oxygen vacancy near the interface between HfO2 and In-terminated InP(001), 3.3 Å into the amorphous HfO2 from interface 1, the upper cation-terminated (001) face of InP against HfO2, at a site bonded to 4 Hf | HSE06 (remark: one site in one model; shallow levels aren't counted; a lower structure may be missing) | thermodynamically stable charge state for all Fermi levels in the InP gap 2 e